Computed values

Q: What does MACE-MPA-0 (machine-learned potential) give for Cd4Bi2O (space group I4/mmm)?
A: The formation enthalpy is -0.21 eV/atom.

Q: What does DFT (PBEsol) give for Li3SiF7 (space group Cm)?
A: The formation enthalpy is -3.05 eV/atom.

Task: estimate the PET-OMAD-S (machine-learned potential) result for KLiCdTe2 (space group I-4m2).
Answer: formation enthalpy -0.83 eV/atom

Task: estimate the r2SCAN+rVV10 result for SrRhNi (space group Imma).
Answer: formation enthalpy -0.14 eV/atom

In experiments on Si2Te3 (P-31c), the formation enthalpy is -18.6 kcal/mol (298 K).
Task: estimate the PET-MAD-S 1.6 (machine-learned potential) result for silicon telluride (space group P3̄1m) (remark: doubtful: it includes the strain energy of another functional's geometry).
Answer: formation enthalpy -0.02 eV/atom

Task: estimate the PET-OMAD-S (machine-learned potential) result for Mg₂ZnP₂ (space group P3m1).
Answer: formation enthalpy -0.52 eV/atom

Q: What does DFT (r2SCAN) give for TiAu₃ (space group Pm3̄m)?
A: The formation enthalpy is -0.15 eV/atom.

Task: estimate the N12 result for ordered Hf₀.₂₅Zr₀.₂₅Ti₀.₅N (space group I4/mmm).
Answer: formation enthalpy -1.62 eV/atom

Q: What does PBEsol+D3(BJ) give for ordered Al₀.₅In₀.₅P₀.₂₅As₀.₂₅Sb₀.₅ (space group Cm) (remark: doubtful: it includes the strain energy of another functional's geometry)?
A: The formation enthalpy is -0.09 eV/atom.

Q: What does PET-OMat-S+D3(BJ) (machine-learned potential) give for Cu2ZnI3Cl (space group Cm)?
A: The formation enthalpy is -0.60 eV/atom.

Task: estimate the DFT (r2SCAN) result for ordered Cs₀.₅Rb₀.₅MgBi (space group P4mm).
Answer: formation enthalpy -0.62 eV/atom

Q: What does RPA@r2SCAN give for Heusler TiFe₂Si?
A: The formation enthalpy is -0.59 eV/atom.

Task: estimate the DFT (LDA) result for Cd₂PbZnSTe₃ (space group Amm2).
Answer: formation enthalpy -0.29 eV/atom

Q: What does BLYP give for Ba2H3Br (space group P-3m1)?
A: The formation enthalpy is -1.04 eV/atom.

Q: What does DFT (r2SCAN) give for Zr2NbCo6Sn3 (space group Immm)?
A: The formation enthalpy is -0.35 eV/atom.

Experiment gives SrO2 (tetragonal, I4/mmm) a formation enthalpy of -633.5 kJ/mol (298 K).
Task: estimate the DFT (PBEsol) result for SrO2 (space group P42/mnm).
Answer: formation enthalpy -1.92 eV/atom

Q: What does DFT (PBEsol) give for HfNbCSn (space group P-6m2)?
A: The formation enthalpy is -0.68 eV/atom.

Task: estimate the DFT (PBEsol) result for BaIn₂O₄ (space group P2₁/m).
Answer: formation enthalpy -1.98 eV/atom

Q: What does DFT (PBEsol) give for TiTaRu₂ (space group Cmcm)?
A: The formation enthalpy is -0.53 eV/atom.

Q: What does DFT (r2SCAN) give for In₃Sn (space group Pm3̄m)?
A: The formation enthalpy is 0.06 eV/atom.

Q: What does DFT (r2SCAN) give for CaMgSe₂ (space group Cmcm)?
A: The formation enthalpy is -1.81 eV/atom.

Task: estimate the MACE-MPA-0 (machine-learned potential) result for ScGeNO₂ (space group Imma).
Answer: formation enthalpy -1.77 eV/atom

Task: estimate the DFT (PBEsol) result for Sr₂ZrPbO₆ (space group P2₁/c).
Answer: formation enthalpy -2.59 eV/atom

Q: What does hybrid DFT (HSE06) give for HfCu3SeS3 (space group R3m)?
A: The formation enthalpy is -0.67 eV/atom.